compound & space group & system & functional & substitution energy [eV] \\
\hline
Cd2SSe & P1 & P substituting for S (site 1 of 3), 1 in 6 & SevenNet-l3i5 (machine-learned potential) & 1.6 \\